HgPSe2 in R-3m by PBE+D3 → near-Fermi-level density of states (DOS, window half-width ≈ 0.2 eV) 0.493 states/eV per atom, mean Fermi speed 6.798 10⁵ m/s
B2 RuNb in Pm-3m by LDA → near-Fermi-level density of states (DOS, window half-width ≈ 0.2 eV) 1.459 states/eV per atom, mean Fermi speed 3.344 10⁵ m/s
Cr3Mn3Zn2C2 in P-4m2, -0.75% biaxial strain in the (110) plane by PBEsol → near-Fermi-level density of states (DOS, window half-width ≈ 0.2 eV) 0.916 states/eV per atom, spin polarization ratio near the Fermi energy 19.75 %, maximum local spin moment 2.356 μB
TaWSi4 (tantalum tungsten silicide) in C2/m, +2.4% (010) biaxial strain by PBE+SOC → near-Fermi-level density of states (DOS, window half-width ≈ 0.2 eV) 0.272 states/eV per atom
Hf2N (hafnium nitride) in P42/mnm, ε_[001] = +3%, uniaxial by rVV10 → near-Fermi-level density of states (DOS, window half-width ≈ 0.2 eV) 0.448 states/eV per atom
Ti-Ni-Al compound TiNi4Al in F-43m, -1.6% (001) biaxial strain by PBEsol → near-Fermi-level density of states (DOS, window half-width ≈ 0.2 eV) 0.849 states/eV per atom, energy difference ΔE with respect to the unstrained lattice 5.884 meV atom⁻¹, ⟨σ∥⟩ (tension positive) -4.663 GPa
BaCrSb2 in I4/mmm, at 1.5 GPa by WC → near-Fermi-level density of states (DOS, window half-width ≈ 0.2 eV) 0.706 states/eV per atom, maximum local spin moment 3.446 μB
TiMoN2 (titanium molybdenum nitride) in P-6m2 by revPBE → near-Fermi-level density of states (DOS, window half-width ≈ 0.2 eV) 0.598 states/eV per atom, mean Fermi speed 2.499 10⁵ m/s
As2In4NSb in Pm by LAK → near-Fermi-level density of states (DOS, window half-width ≈ 0.2 eV) 0.080 states/eV per atom
NbMoPt2 in Pm by PBEsol → near-Fermi-level density of states (DOS, window half-width ≈ 0.2 eV) 0.870 states/eV per atom
Co6GeSiTa in P-6 by PW91 → near-Fermi-level density of states (DOS, window half-width ≈ 0.2 eV) 1.180 states/eV per atom
Fe2GaB2 (iron gallium boride) in Cmmm by PBE → near-Fermi-level density of states (DOS, window half-width ≈ 0.2 eV) 0.353 states/eV per atom, spin polarization ratio near the Fermi energy 2.36 %, maximum local spin moment 1.395 μB
Co-Cu compound CoCu in P-6m2 by PBEsol → near-Fermi-level density of states (DOS, window half-width ≈ 0.2 eV) 1.037 states/eV per atom, mean Fermi speed 3.133 10⁵ m/s, spin polarization ratio near the Fermi energy -66.11 %, maximum local spin moment 1.580 μB
TlBiS2 in R-3m, on the lattice of TlInS2 by PBEsol → near-Fermi-level density of states (DOS, window half-width ≈ 0.2 eV) 0.053 states/eV per atom
WGeSi in I4mm, +0.75% biaxial strain in the (001) plane by PBEsol → near-Fermi-level density of states (DOS, window half-width ≈ 0.2 eV) 0.142 states/eV per atom, energy difference ΔE with respect to the unstrained lattice 2.382 meV atom⁻¹, ⟨σ∥⟩ (tension positive) 3.510 GPa, mean Fermi speed 4.677 10⁵ m/s
VSnSe4, sheet, +1% uniaxial strain in its plane, at right angles to a shortest lattice vector by WC → near-Fermi-level density of states (DOS, window half-width ≈ 0.2 eV) 0.462 states/eV per atom
C54 Si2Ti by PBEsol → near-Fermi-level density of states (DOS, window half-width ≈ 0.2 eV) 0.372 states/eV per atom
ordered Ta0.5Nb0.5Co3 in P-6m2, ε_[11-20] = -0.75%, uniaxial by PBEsol → near-Fermi-level density of states (DOS, window half-width ≈ 0.2 eV) 0.973 states/eV per atom
Na-Zn-Sn compound Na6ZnSn2 in C2/m, +1.2% (010) biaxial strain by PBEsol → near-Fermi-level density of states (DOS, window half-width ≈ 0.2 eV) 0.122 states/eV per atom, energy difference ΔE with respect to the unstrained lattice 0.785 meV atom⁻¹, ⟨σ∥⟩ (tension positive) 0.449 GPa
TiSeTe in P-6m2 by LDA → near-Fermi-level density of states (DOS, window half-width ≈ 0.2 eV) 0.663 states/eV per atom
Ru3Sb4 (ruthenium antimonide) in C2/m by PBEsol → near-Fermi-level density of states (DOS, window half-width ≈ 0.2 eV) 0.574 states/eV per atom
Fe-Pt-Co compound Fe2PtCo in I4/mmm, keeping the Fe2PtPd lattice by LDA → near-Fermi-level density of states (DOS, window half-width ≈ 0.2 eV) 1.071 states/eV per atom, mean Fermi speed 3.059 10⁵ m/s, spin polarization ratio near the Fermi energy -61.57 %, maximum local spin moment 2.700 μB
Mo-Re compound MoRe in Cmm2, under 9 GPa pressure by r2SCAN → near-Fermi-level density of states (DOS, window half-width ≈ 0.2 eV) 0.817 states/eV per atom
La2MoSbSe2 in P-4m2, under 2 GPa pressure by AM05 → near-Fermi-level density of states (DOS, window half-width ≈ 0.2 eV) 0.832 states/eV per atom